CsNaHgF6 in P312, (11-20) surface, 5.9 Å film
functional: PBEsol
ionization energy: 7.64 eV

tetragonal Pb<sub>4</sub>S<sub>5</sub>Sn(1 0 0) surface in I4/m, 9.3 Å film
functional: HISS+SOC
remark: doubtful: the cells may differ in a second way, such as a distortion that only some of them made, so their differences needn't come from the stated change
ionization energy: 5.03 eV

trigonal AsGaInN(11-20) surface in P3m1, 5.6 Å film
functional: PBEsol
ionization energy: 5.15 eV

orthorhombic Al<sub>3</sub>As<sub>4</sub>Ga<sub>2</sub>P(0 1 0) surface in Imm2, 8.0 Å film
functional: LDA
ionization energy: 5.33 eV

monoclinic Ag<sub>2</sub>Na<sub>2</sub>Se<sub>4</sub>Th(0 0 1) surface in C2/m, 6.9 Å film
functional: PBEsol
ionization energy: 3.74 eV

cubic AlSe<sub>8</sub>V<sub>4</sub>(0 0 1) surface in F-43m, 15.1 Å film
functional: r2SCAN
ionization energy: 5.45 eV

lithium metaplumbate, (010) slab, about 14 Å thick, with Sn for the outermost Pb
functional: r2SCAN
ionization energy: 6.08 eV

CuMoO4-III in P-1, (100) surface, 13.9 Å film
functional: rVV10
remark: not the ground state
ionization energy: 5.04 eV

ZrTeS4, Nb substituting for Te in a sheet, 1 in 6
functional: LDA
ionization energy: 5.44 eV

BaAgInP2 in C2/m, (110) surface, 8.1 Å film
functional: PBEsol
ionization energy: 3.41 eV

HfSSe, atomically thin sheet
functional: PBEsol
ionization energy: 5.77 eV

AgMgRbTe<sub>2</sub>, (100) slab, about 9 Å thick, with S for the outermost Te
functional: PBEsol
ionization energy: 3.99 eV

orthorhombic aluminium niobate(0 1 0) surface in P2<sub>1</sub>2<sub>1</sub>2, 4.9 Å film
functional: HSEsol
ionization energy: 7.66 eV

orthorhombic CGeSi<sub>2</sub>(1 0 0) surface in Fmm2, 3.5 Å film
functional: r2SCAN
ionization energy: 4.79 eV

trigonal CdPb<sub>2</sub>Se<sub>3</sub>(10-10) surface in P-3m1, 7.3 Å film
functional: r2SCAN
ionization energy: 5.07 eV

orthorhombic Ag<sub>3</sub>PSe<sub>4</sub>(1 0 0) surface in Pmn2<sub>1</sub>, 11.8 Å film
functional: r2SCAN
ionization energy: 5.40 eV

Cu<sub>2</sub>MgSe<sub>2</sub>, (11-20) slab, about 8 Å thick (on the ordered crystal's own axes), with S for the outermost Se
functional: HSE06
ionization energy: 5.41 eV

trigonal Ge<sub>2</sub>Sb<sub>2</sub>Se<sub>5</sub> in P-3m1, atomically thin sheet, 1 layer
functional: r2SCAN+rVV10
ionization energy: 5.31 eV

ScBr2I in C2/m, sheet, 1 layer
functional: HSE06+D3
ionization energy: 7.50 eV

hexagonal H<sub>3</sub>LaO<sub>3</sub>(0001) surface in P6<sub>3</sub>/m, 9.5 Å film
functional: HSE06
ionization energy: 6.44 eV

trigonal Br<sub>7</sub>Nb<sub>3</sub>S in P3m1, atomically thin sheet, 1 layer
functional: HSE06+D3(BJ)
remark: doubtful
ionization energy: 6.55 eV

Cd<sub>2</sub>HgTe<sub>3</sub>, (100) slab, about 14 Å thick ({11-20} on the underlying hexagonal axes), with Se for the outermost Te
functional: HSE06
ionization energy: 5.81 eV

ZnAlSbTe in R3m, (11-20) surface, 4.3 Å film
functional: LAK
ionization energy: 5.41 eV

AuInTe2 in Pccm, sheet, 1 layer
functional: r2SCAN+rVV10
ionization energy: 5.75 eV